Simulation summary

When the product complex of the gas-phase ligand exchange Ru(Me-amd)2(CO)2 + BH3 → RuH(Me-amd)(CO)2 + BH2N(C(CH3)(NCH3))(CH3) (singlet; Me-amd: N,N'-dimethylacetamidinate) is calculated with ωB97X-D3(BJ), the interatomic distance R(Ru-N) for the bond cleaved during the reaction is 2.13 Å, the Mayer bond order (MBO) of the Ru–N bond cleaved during the reaction is 0.36, the interatomic distance R(B-H) for the bond cleaved during the reaction is 4.10 Å, the Mayer bond order (MBO) of the B–H bond cleaved during the reaction is 0.02, the r(Ru–H) for the bond made in the reaction is 1.60 Å and the Mayer bond index of the Ru-H bond that the reaction creates is 0.91.

We ran r²SCAN with spin–orbit coupling + Boltzmann transport with a constant mean free path on Sc₂RuSi₂ in C2/m (r2SCAN-optimized geometry with lattice parameters b < c < a) (remark: the same calculation in r2SCAN missed its lab check; so anisotropic that a polycrystal's value can lie far from the mean) and found that its apparent carrier density 1/(e·abs(⟨R_H⟩)) at 295 K is 3.34 ×10²² cm⁻³ and its Hall mobility at 295 K normalized to a 1 nm mean free path is 0.634 cm²/(V s).

We ran r²SCAN ΔSCF on an interstitial H atom next to an interstitial O atom in zincblende SiGe in F4̄3m (an ordered alloy, charge -1, atom: Ge with 1 O at 1.83 Å and 3 Si at 2.36 to 2.37 Å, 1.8 Å from the defect) (remark: such values missed their lab check; one k-point can split like atoms by about 0.3 eV) and found that its initial-state component of the germanium 2p XPS chemical shift, referenced to the defect-free host is -0.25 eV and its final-state contribution to the Ge 2p core-level shift relative to the perfect crystal is 0.15 eV.

We ran r²SCAN+rVV10 on a shorted capacitor of tetragonal (P4mm) BaTiO3 (001) between Ru-ended RuAl(001) electrodes (17 cation planes thick, ending in TiO2, CsCl-type RuAl strained to fit the film, abrupt single-domain model) (remark: not checked against measurements; the electrode is strained by up to 5.9%; carriers spilled into the film in r2SCAN+rVV10, so barriers and fields reflect a pinned band edge, not the interface) and found that its out-of-plane electric field E_film (negative if opposed to the polarization P) is -2.1 MV/cm.

When the reaction OH* + OctPO3H2 → C8H18O3P* + H2O (OctPO3H2 = octylphosphonic acid) on SiOCH, modeled as methylated amorphous SiO₂ with 2.8 Si-CH₃ and 1.4 OH per nm² (lateral cell area 2.90 nm², under 10 Pa of gas) is calculated with transition-state theory on ωB97M-V//r²SCAN+rVV10 (remark: r2SCAN+rVV10 missed its lab check on sticking probabilities; one patch of a glass that a learned potential made; the slab may have a lower form), the log10(r_net / s⁻¹) per site at 150 °C, competing reactions neglected is 2.4, the log10(r_net / s⁻¹) per site at 250 °C, competing reactions neglected is 1.4, the log10(r_net / s⁻¹) per site at 350 °C, competing reactions neglected is 0.4 and the log10(r_net / s⁻¹) per site at 450 °C, competing reactions neglected is -0.4.

We ran r2SCAN meta-GGA on O substituting for N in wurtzite AlN and found that its shortest O–Al bond length, q = -1 is 1.75 Å and its Δr(O) from the lattice site, q = -1 is 0.91 Å.

When Mg/O co-doped Al₀.₆₇Sc₀.₃₃N (2.08% Mg on metal sites, 2.08% O on anion sites) constrained to the flat-layered hexagonal geometry (unstressed, disorder represented by a single Al₃₁Sc₁₆MgN₄₇O quasirandom cell) is calculated with r²SCAN+rVV10, the effective coordination number of Al is 4.6, the mean bond length around Al is 1.975 Å, the effective coordination number of Sc is 4.9, the mean bond length around Sc is 2.108 Å, the effective coordination number of Mg is 4.7 and the mean bond length around Mg is 2.101 Å.

When the aqueous conversion of [WO(C4H4O5)(OH)2] (distorted octahedral, singlet, ligand bound by 1 alcohol O and 2 carboxyl O, protonated at carboxyl O) to [WO(C4H4O5)(OH)2(H2O)] (octahedral, singlet, ligand bound by 1 alcohol O and 1 carboxyl O, protonated at carboxyl O) (balanced by liquid water; ligand, in any protonation state: L-malate) is calculated with r²SCAN-D4/SMD//B3LYP-D4 with no outer waters (remark: not checked against measurements), the standard Gibbs free energy change at 25 °C is 5.1 kJ mol⁻¹.

When the CTB on (111) in Si in Fd3̄m (electron concentration 10×10²⁰ cm⁻³) is calculated with r2SCAN meta-GGA (remark: not checked against measurements), the fault energy per unit area is 31.6 mJ/m².

We ran r²SCAN+rVV10//rev-vdW-DF2 on the surface reaction NH* + O* → OH* + N* on the W(110) surface (remark: not checked against measurements) and found that its reaction energy with each species adsorbed separately is 1.07 eV.

We ran harmonic transition-state theory on RPBE//rev-vdW-DF2 on the reaction cyclo[C(CHCH)CCCHCHCH]* → cyclo[C(CHC)CCCHCHCH]* + H* on Mo(321) and found that its base-10 logarithm of the forward reaction rate constant in s⁻¹ at 200 °C is 9.5, its base-10 logarithm of the forward reaction rate constant in s⁻¹ at 300 °C is 10.2, its base-10 logarithm of the forward reaction rate constant in s⁻¹ at 400 °C is 10.7 and its base-10 logarithm of the per-site reverse rate constant in s⁻¹ at 300 °C and unit coverages is 4.7.

When the aqueous cleavage of the Si-B bond of SiH2(OH)-BH3⁻ (a cluster model of boron-doped silicon) by OH⁻ (3 more waters included explicitly, 1 mol dm⁻³ etchant, proceeds directly with no adduct) is calculated with ωB97M-V/C-PCM//B3LYP-D4 (remark: this method missed its lab check; continuum solvation is poor at so high a charge), the maximum Gibbs energy rise from the reactants or any minimum to a later transition state at 25 °C is 164.3 kJ mol⁻¹ and the log₁₀(k_TST/s⁻¹) per bond (25 °C, [etchant] = 1 M) is -16.0.

We ran B2GP-PLYP-D3(BJ)//ωB97X-D3(BJ) on gaseous WCl2(NH2)⁻ (triplet, anion of: amidodichlorotungsten) (remark: a ground state's spin is unsure) and found that its electronic energy difference E(quintet) − E(triplet) is 0.18 eV.

We ran r²SCAN+rVV10//rev-vdW-DF2 on the reaction Me-amd* + HI* → HMe-amd* + I* on Rh(111) (HMe-amd: N,N'-dimethylacetamidine, Me-amd: N,N'-dimethylacetamidinate) (remark: not checked against measurements; the slab's lower magnetic state isn't used) and found that its reaction energy with each species adsorbed separately is -2.19 eV.

When the reaction SiH3CH3(g) → SiH2CH3* + H* (dissociative adsorption; SiH2CH3 goes to the C atom and H to the Si atom) at the two atoms of one dimer (bare Si and bare C) on clean Si(001)-(2×1) surface (2.36 nm² slab cell) is calculated with HSE06-D3(BJ)//r²SCAN+rVV10 (remark: r2SCAN+rVV10 missed its lab check on barriers), the activation energy with respect to the adsorbed reactant is 0.05 eV, the transition state energy with respect to the isolated reactants is -0.51 eV, the reverse activation energy is 2.01 eV and the energetic span δE, max(E_j − E_i) with state j after state i is 0.05 eV.

When the reaction CHNH* → CNH* + H* on Al/Co-terminated CoAl(110) is calculated with optB88-vdW//rev-vdW-DF2 (remark: the same calculation in rev-vdW-DF2 missed its lab check), the barrier height from the adsorbed reactant to the transition state is 1.03 eV.